Simulation summary

* CrMo2NPd [P4/mmm, tetragonal]: DFT-r2SCAN (remark: doubtful) lattice parameter a 4.078 Å, lattice parameter c 3.979 Å, density 9.143 g/cm3, avg. NN distance rNN 2.181 Å, average bond length from Mo to its 2 closest atoms 2.039 Å
* Fe2MnNi(11-20) surface [P3m1, trigonal], t_film = 3.7 Å: DFT-r2SCAN magnetic moment per atom 2.72 μB/atom
* Pt3S2Se6Sn [Pm, monoclinic], nanosheet, 1 layer thick: rVV10 calculated Eg^dir 0.963 eV
* Au4Mn3 [I4/mmm, tetragonal]: DFT-r2SCAN (remark: not the ground state) K0 117 GPa
* Zr3Zn2O [P4132]: DFT-HSE06 calculated VBM–CBM gap 0.00 eV
* Au3Si2Sr(100) surface [C2/m, monoclinic], t_film = 21.9 Å: DFT-HSE06 (remark: doubtful: it includes the strain energy of another functional's geometry) surface energy per unit area 0.82 J m⁻²
* D03 AlFe3, Pb_Al defect, x_Pb = 12.5%: DFT-PBEsol density of states N(E) averaged over approximately EF ± 0.4 eV 0.978 states/eV per atom, spin polarisation in the vicinity of the Fermi level -24.44 %, net μ_spin per cell 46.16 μB, highest spin moment of any atom 2.449 μB
* GeO4Zr [C2/c, monoclinic], Ru_Zr defect, site fraction 1/4: DFT-r2SCAN calculated largest gap near EF 0.667 eV, calculated HOMO-LUMO gap 0.479 eV
* CsBr2 [I4/mmm], (110) surface, 10.3 Å film: DFT-HSE06 calculated Eg^dir 3.212 eV
* BaCoO6Os [P312, trigonal], neutral H_i defect, supercell size: 27 atoms, reference: pure elements: r2SCAN-L (remark: doubtful: it includes the strain energy of another functional's geometry) formation energy -0.50 eV
* In7As5Sb2 [C2/m], Se substituting for Sb, 1 in 4: MACE-MPA-0 (machine-learned potential) substitution energy -1.17 eV
* B7CSc4 [Cmmm, orthorhombic], near pair: PET-MAD-S 1.6 (machine-learned potential) defect pairing energy (negative when pairing is favourable) 0.649 eV